Computed values

[r2SCAN] orthorhombic In₂TeMoO₈ (#65), (010) facet, 3.5 Å film: mean nearest-neighbor separation = 1.992 angstrom, film thickness measured between the outermost atomic centers = 2.506 angstrom
[PBEsol] Ag₄Cu₅, (001) surface slab, about 12 Å thick ({531} on the underlying cubic axes), with Pt for the outermost Ag: mean nearest-neighbor separation = 2.513 angstrom, thickness between the outermost atoms = 10.14 angstrom, distance from a substituent to the closest unsubstituted atom of the slab = 2.437 angstrom
[r2SCAN] monoclinic PdAuAg₄ (#12), (010) facet, 8.1 Å film: mean nearest-neighbor separation = 2.821 angstrom, film thickness measured between the outermost atomic centers = 6.105 angstrom, minimum interatomic distance = 2.809 angstrom
[PBEsol] CaAgCuSi₂, (100) surface slab, about 8 Å thick, with Zn for the outermost Ag: mean nearest-neighbor separation = 2.508 angstrom, thickness between the outermost atoms = 6.436 angstrom, distance from a substituent to the closest unsubstituted atom of the slab = 2.389 angstrom
[r2SCAN] tetragonal TaMo (#99), (110) facet, 9.0 Å film: mean nearest-neighbor separation = 2.690 angstrom, film thickness measured between the outermost atomic centers = 6.753 angstrom, minimum interatomic distance = 2.635 angstrom
[PBEsol] HfGe, (001) surface slab, about 10 Å thick, with Pb for the outermost Ge: mean nearest-neighbor separation = 2.681 angstrom, thickness between the outermost atoms = 9.112 angstrom, distance from a substituent to the closest unsubstituted atom of the slab = 2.861 angstrom
[PBEsol] ScHfSn, (100) surface slab, about 8 Å thick ({110} on the underlying tetragonal axes), with Zr for the outermost Sc: mean nearest-neighbor separation = 2.927 angstrom, thickness between the outermost atoms = 6.525 angstrom, distance from a substituent to the closest unsubstituted atom of the slab = 2.872 angstrom
[r2SCAN] tetragonal Ta₆CrRu (#139), (100) facet, 6.7 Å film: mean nearest-neighbor separation = 2.687 angstrom, film thickness measured between the outermost atomic centers = 4.512 angstrom, minimum interatomic distance = 2.595 angstrom
[HSE06] monoclinic YScIn₂N₄ (#11), (010) facet, 5.0 Å film: mean nearest-neighbor separation = 2.075 angstrom, film thickness measured between the outermost atomic centers = 3.698 angstrom, minimum interatomic distance = 2.013 angstrom
[HSE06] trigonal Ba₃Se₂Po (#164), (101̄0) facet, 4.1 Å film: mean nearest-neighbor separation = 3.010 angstrom, film thickness measured between the outermost atomic centers = 3.404 angstrom, minimum interatomic distance = 2.869 angstrom
[PBEsol] monoclinic Au₈Ga₂Sb (#12), (110) facet, 7.5 Å film: mean nearest-neighbor separation = 2.592 angstrom, film thickness measured between the outermost atomic centers = 6.250 angstrom, minimum interatomic distance = 2.513 angstrom
[r2SCAN] rhombohedral Ir₃RhCo₄ (#160), (112̄0) facet, 5.3 Å film: mean nearest-neighbor separation = 2.416 angstrom, film thickness measured between the outermost atomic centers = 4.111 angstrom, minimum interatomic distance = 2.301 angstrom
[r2SCAN] orthorhombic Y₂NiGe₆ (#38), (010) facet, 5.9 Å film: mean nearest-neighbor separation = 2.529 angstrom, film thickness measured between the outermost atomic centers = 5.265 angstrom, minimum interatomic distance = 2.230 angstrom
[r2SCAN] tetragonal CoNbGe₂ (#129), (100) facet, 3.7 Å film: mean nearest-neighbor separation = 2.422 angstrom, film thickness measured between the outermost atomic centers = 3.433 angstrom, minimum interatomic distance = 2.342 angstrom
[r2SCAN] rhombohedral PtAgCu₅Al (#160), (112̄0) facet, 8.3 Å film: mean nearest-neighbor separation = 2.485 angstrom, film thickness measured between the outermost atomic centers = 6.713 angstrom, minimum interatomic distance = 2.414 angstrom
[r2SCAN] Ta4Cr (I4/m), (100) surface, 3.6 Å film: mean nearest-neighbor separation = 2.676 angstrom, film thickness measured between the outermost atomic centers = 2.264 angstrom, minimum interatomic distance = 2.625 angstrom